ωB97X-D3(BJ) gives gaseous WOCl4(thf)⁺ (doublet, cation of: tetrachlorooxo(tetrahydrofuran)tungsten) a Hirshfeld charge on the W atom of 0.68 e, a Hirshfeld charge on the lone O on the central W of -0.20 e, a least positive Hirshfeld charge on one Cl atom of -0.01 e, a most positive Hirshfeld charge on one Cl atom of 0.04 e, a Hirshfeld charge on the tetrahydrofuran ligand of 0.43 e and a Hirshfeld spin population on the W atom of 0.01.